{"compound": "W", "space_group": "Pm3̄n, cubic", "system": "diffusion of interstitial Ni", "method": "optB86b-vdW on r2SCAN geometries", "remark": "the same calculation in r2SCAN missed its lab check", "highest saddle-point energy relative to the substitutional solute [eV]": 4.68}
{"compound": "IrO2", "space_group": "P42/mnm", "system": "P migration by the interstitial mechanism, at the highest saddle for diffusion along [001], P next to 4 O and 4 Ir", "method": "DFT (r2SCAN)", "remark": "rough, from a coarse k-mesh", "Ω_rel [Å3]": 9.3}
{"compound": "Si-I", "system": "Au_{Si}–In_{Si} center, charge +1, spin 1/2, about Cs symmetry, nucleus: Si with 3 Si at 2.33 to 2.35 Å and 1 In at 2.54 Å, 6.27 Å from the atom with the most spin", "method": "hybrid DFT (HSE06)", "remark": "the isotropic part lacks core polarization", "²⁹Si A-tensor principal component of least magnitude [MHz]": -6.76, "²⁹Si A-tensor principal component of second-largest magnitude [MHz]": -6.96, "²⁹Si principal hyperfine coupling constant of largest magnitude [MHz]": -28.0}
{"compound": "F⁻-mediated scission of the Si–O bond of Si(CF₃)(OH)₂-OSiH₃, a cluster model of a low-κ film or a silane monolayer, in water", "system": "3 additional explicit water molecules, 1 M etchant, associative mechanism", "method": "PBE0-D3(BJ)/SMD//B3LYP-D4", "remark": "this method missed its lab check", "ΔG(separated reactants → reactant complex) at 25 °C [kJ/mol]": 0.3, "first transition-state free energy referenced to the reactants at infinite separation (silicon–fluorine bond formation, 25 °C) [kJ/mol]": 23.2, "Gibbs energy of the addition intermediate at 25 °C measured from the isolated reactants [kJ/mol]": -13.3, "ΔG of TS2 vs. separated reactants (Si–O cleavage, 25 °C) [kJ/mol]": 56.0, "G(product complex) − G(separated reactants) at 25 °C [kJ/mol]": -0.5}
{"compound": "solid Pd(C8H11O2)2 (C8H11O2 has SMILES CC(=O)C1=C([O-])CCCC1)", "system": "molecular crystal, space group Pbca, 4 formula units per primitive cell", "method": "rev-vdW-DF2", "remark": "this method missed its lab check on differences between like compounds; probably too high, as the crystal has no thermal expansion or disorder", "molar entropy of sublimation at T = 298 K and p = 1 bar [J/(mol K)]": 246}
{"compound": "clean GaSb(110)", "system": "reaction Al(CH3)3(g) → Al(CH3)2* + CH3* (dissociative adsorption; Al(CH3)2 goes to the Sb atom and CH3 to the Ga atom) at two bonded surface atoms (bare Ga and bare Sb), 1.58 nm² cell", "method": "ωB97M-V//r2SCAN+rVV10", "remark": "r2SCAN+rVV10 missed its lab check on barriers", "activation energy from the adsorbed state [eV]": 0.09, "ETS − E(separated reactants) [eV]": -0.77, "reverse reaction barrier [eV]": 0.43, "overall kinetic barrier (largest cumulative energy climb between any state and a later one) [eV]": 0.09}
{"compound": "wurtzite AlN", "space_group": "P6₃mc, hexagonal", "system": "Mg_{Al}–Y_{Al} center, charge -1, atom: Mg with 4 N at 2.00 to 2.06 Å, part of the defect", "method": "DFT (r2SCAN)", "ground-state Bader charge of Mg [e]": 1.60}
{"compound": "bare Mo(110) slab", "system": "C atom (bonded to H, C and 2 Co, and to 3 Mo of the surface) of intact adsorbed dicobalt hexacarbonyl tert-butylacetylene, adsorbed at a surface density of 0.65 × 10¹⁴ per cm²", "method": "r2SCAN+rVV10", "remark": "partly dissociated, with a bond stretched by over 18%", "C–H bond length [Å]": 1.21, "C–C bond length [Å]": 1.43, "smallest bond length d(C–Co) [Å]": 2.06, "largest bonded C–Co distance [Å]": 2.27, "shortest C–Mo_surf bond distance [Å]": 2.22, "d_max(C–Mo_surf) [Å]": 2.55}
{"compound": "monoclinic ZrO2", "space_group": "P21/c", "system": "Cr on Zr's site, charge -1, spin 3/2, about C1 symmetry, nucleus: O with 1 Cr at 1.94 Å and 2 Zr at 2.05 to 2.07 Å, 1.94 Å from the atom with the most spin", "method": "hybrid DFT (HSE06)", "smallest-magnitude principal value of the ¹⁷O hyperfine tensor [MHz]": -0.18, "oxygen-17 hyperfine interaction tensor eigenvalue with the middle absolute value [MHz]": 1.07, "¹⁷O principal hyperfine coupling constant (largest in magnitude) [MHz]": 6.63, "core-polarisation term of the isotropic ¹⁷O HFCC [MHz]": -0.47}
{"compound": "amorphous In-Ga-O with In:Ga = 3:1", "system": "O atom (bonded to 2 In and 1 Ga; 2.88 Å from the defect) at an O vacancy with one H 2.3 Å away (charge -1; as H on metal; the missing O was bonded to 3 In; the metals nearest to the vacant site are In at 1.3 Å, In at 2.0 Å, In at 2.5 Å, In at 3.7 Å and In at 3.8 Å)", "method": "LAK on r2SCAN geometries", "remark": "such values missed their lab check; a learned potential made the glass; the structure isn't a minimum in HSE06; it may ionize in a larger cell; metals trap two of the electrons, and in HSE06 such forms are almost never as stable as charge +1", "NQCC C_Q for ¹⁷O [MHz]": 4.80}
{"compound": "borosilicate glass with four B to 15 Si (modelled as Si30B8O72)", "system": "one CO2 molecule, at one cell's lowest site, centred 3.32 Å from the nearest atom of the undisturbed glass, closest contact O to O 3.08 Å, at rest", "method": "r2SCAN+rVV10", "remark": "the glass is a bond-switching model", "total Bader charge of the molecule [e]": -0.01, "maximum bond length in the molecule [Å]": 1.170, "maximum atomic displacement of the glass [Å]": 0.09, "glass strain energy [eV]": 0.01}
{"compound": "In-Ga-Zn oxide (amorphous, 1:3:2 metal atomic ratio)", "system": "O atom (bonded to 1 Ga and 2 Zn at 1.80 to 1.97 Å), quenched structure 8, no defects", "method": "r2SCAN with semicore states", "remark": "such values missed their lab check; a learned potential made the glass", "NQCC C_Q for ¹⁷O [MHz]": 4.92}
{"compound": "GaN", "space_group": "P6₃mc, hexagonal", "system": "cleavage along a (101̄0) plane decorated with Li interstitials, wurtzite, 1.51 Li atoms/nm² (1 per 4 primitive surface cells), charge-neutral supercell, cleaved across an interlayer spacing of 1.84 Å, both faces terminated by Ga and N", "method": "DFT (r2SCAN)", "largest site magnetic moment with the two halves moved rigidly far apart [μ_B]": 0.07}
{"compound": "polar Pca2₁ HfO₂ with cation-site fractions of 3.12% Ba and 6.25% Nb", "system": "stress-free, single Hf₂₉Nb₂BaO₆₄ special quasirandom structure, lowest-barrier path found without constraints for polarization reversal in 32 formula units", "method": "r2SCAN+rVV10", "remark": "the saddle is unconfirmed", "V/N_cation at the transition state [Å3]": 33.87, "theoretical band gap (at the transition state) [eV]": 3.54}
{"compound": "amorphous In-Ga-Zn oxide (In:Ga:Zn = 3:1:1)", "system": "In atom (bonded to 6 O; 2.72 Å from the defect) at interstitial H (charge +1; as a hydroxyl; nearest metals In at 2.5 Å, Ga at 2.6 Å, In at 2.7 Å, In at 2.7 Å and In at 2.7 Å)", "method": "HSE06 on r2SCAN geometries", "remark": "such values missed their lab check, which had only other elements; a learned potential made the glass", "quadrupole coupling constant C_Q of ¹¹⁵In [MHz]": 183}
{"compound": "OH- and H-passivated Ge(100)-2×1 (one of each per dimer, OH lining one side of the row and H the other)", "system": "C atom (in C5H2F6O2; bonded to O and 2 C, and to O of the surface) of reacted hexafluoroacetylacetone (enol) (turned into C5H3F6O3 (with OH from the slab, on Ge)), adsorbed at a surface density of 0.78 × 10¹⁴ per cm²", "method": "PBEsol ΔSCF on r2SCAN+rVV10 geometries", "remark": "its lab check passed, but had no case like this; other products may be lower", "C 1s binding energy (referenced to the vacuum level of the adsorbate-free surface, calibrated to one measured line) [eV]": 293.03}